Simulation summary

* tetragonal Zr7Pd13 (P4/mmm, tetragonal), hydrogen interstitial: DFT (r2SCAN) binding energy of one added H atom 0.14 eV, volume that one added H atom takes up 2.1 Å³, change of the cell's net moment with one H atom added 0.00 μB